Simulation summary

α-In2Se3 vdW bilayer stacked AcBbA BcCaB with fourfold coordination in the two inner cation planes, biaxial strain ε = -4%, site order: bottom to top, uppercase = anion
functional: r2SCAN+rVV10
remark: not checked against measurements; a layer's own planes slip at some shifts, so it may keep its form only by symmetry
interlayer gap Δz between the interfacial atomic planes: 3.191 Å
change in electrostatic potential from the bottom vacuum to the top vacuum: -8.3 mV
frequency of the shearing vibration between rigid layers: 10.7 cm^-1
layer-breathing mode (LBM) frequency for rigid layers: 20.9 cm^-1
difference in mean electrostatic potential at the atomic sites (upper layer minus lower): -8.8 mV
electron transfer from the bottom layer to the top layer: 0.37 ×10¹² cm⁻²